When the gas-phase dissociative ionization e⁻ + GaMe3(OH2) → GaMe3 + H2O⁺ + 2 e⁻ is calculated with PBE0-D3(BJ)//ωB97X-D3(BJ) (remark: not checked against measurements), the thermodynamic threshold (T = 0 K) is 12.76 eV.